monoclinic BiAu3Se4 (C2/m)
functional: PBEsol
E_f: -0.09 eV atom⁻¹

trigonal WMo2V8Hf (P3m1), at 10 GPa
functional: r²SCAN
volume per atom: 14.0 A^3/atom

tetragonal Bi3Mg4Rb (P4/mmm)
functional: r2SCAN+D4
volume per atom: 32.4 A^3/atom

orthorhombic Al3N2P (Cmc2_1), on the lattice of Ga3N2P
functional: PBEsol
remark: doubtful
CBM effective mass: 0.40 m0

orthorhombic CClN (Pmmn), at 1.5 GPa
functional: LAK
remark: doubtful
hole effective mass m_h* harmonically averaged over directions: 3.541 m0

trigonal GeGaBiSe (P3m1)
functional: BLYP+D3
remark: doubtful: it relaxed to a cell whose proportions differ from the given one's by over 8%
second-order elastic constant C33: 36.48 GPa
second-order elastic constant C44: 14.02 GPa
isotropic Poisson ratio (VRH): 0.280

Eu2STe (Pmc21)
functional: PBEsol
G_VRH: 21.10 GPa
modulus of elasticity (Hill average): 53.74 GPa
max. atomic spin moment m_s: 6.804 Bohr magnetons
isotropic Poisson ratio (VRH): 0.274
aggregate compressional wave velocity V_P: 3.272 km/s
transverse elastic wave velocity in the polycrystal: 1.827 km/s

tetragonal Ga2InBP4 (P-42m)
functional: PBEsol
E_f: -0.18 eV atom⁻¹